CoPt2Zn (P4/mmm); r²SCAN; bulk modulus: 201 GPa
CuK15N16O16Si16 (P1, triclinic), ISPIN = 1; r²SCAN; formation energy: -1.83 eV per atom
spinel MgTe4Y2; r²SCAN+rVV10; formation energy: -1.49 eV per atom
CuP3 (I-42d, tetragonal); HSEsol; theoretical band gap: 0.97 eV
Al2GaN3 (Cmc21, orthorhombic), Si_{Al} center; a hydrogen-like model (on r²SCAN's band mass) (remark: a hydrogen-like estimate); dopant donor level below the conduction-band bottom, by HSE06: 0.05 eV; defect's deepest level by HSE06, from the nearer band edge: 0.05 eV
Bi4SSe4Te (R-3m, rhombohedral); r²SCAN+rVV10; density: 7.39 g/cm³; energy above competing phases: 25 meV/atom; cohesive energy: 3.05 eV/atom
Cu6Ge5O14(SO4) (P1); r²SCAN+U; largest atomic moment: 0.69 μB; magnetisation: 0.00 T; lead of parallel spins over the best other order: -6 meV per magnetic atom
Cs2GeMg (Cmcm, orthorhombic); HSE06; theoretical least direct gap: 0.49 eV; theoretical band gap with spin-orbit coupling: 0.49 eV
Ni4InSn3 (Pmmn); r²SCAN; formation energy: -0.17 eV per atom
F4O3Rb2W (Cmc21, orthorhombic); r²SCAN+rVV10; formation energy: -2.56 eV per atom
BiClS13Ti6 (R3, rhombohedral); HSE06+D3; formation energy: -1.25 eV per atom
Al16La15O48 (R32, rhombohedral), neutral V_{O} center, O-rich; r²SCAN; formation energy: 0.14 eV